Computed values

* Zr₂Rh₃Cd [No. 164]: r2SCAN average interband dielectric loss factor ε″ over the 800–2500 nm band 25
* Ti₂Rh₅Pt [No. 55]: r2SCAN average interband dielectric loss factor ε″ over the 800–2500 nm band 37
* Y₂ZrAlN [No. 123]: r2SCAN average interband dielectric loss factor ε″ over the 800–2500 nm band 8.0
* LaPdAl3 [Pnma]: r2SCAN average interband dielectric loss factor ε″ over the 800–2500 nm band 33
* Ti2TaZn [P4/mmm]: r2SCAN average interband dielectric loss factor ε″ over the 800–2500 nm band 50
* Pd7SnSb2 [I4/mmm]: r2SCAN average interband dielectric loss factor ε″ over the 800–2500 nm band 55
* SrMgAuGa₂ [No. 44]: r2SCAN average interband dielectric loss factor ε″ over the 800–2500 nm band 20
* YRhIn [No. 62]: r2SCAN average interband dielectric loss factor ε″ over the 800–2500 nm band 36
* SrZnGe [No. 187]: r2SCAN average interband dielectric loss factor ε″ over the 800–2500 nm band 9.0
* Ag6Au5In [Immm]: r2SCAN average interband dielectric loss factor ε″ over the 800–2500 nm band 21
* Pd₂RhSe₂ [No. 72]: r2SCAN average interband dielectric loss factor ε″ over the 800–2500 nm band 33
* Ca₂CoRh₂Ir₂B₄ [No. 69]: r2SCAN average interband dielectric loss factor ε″ over the 800–2500 nm band 19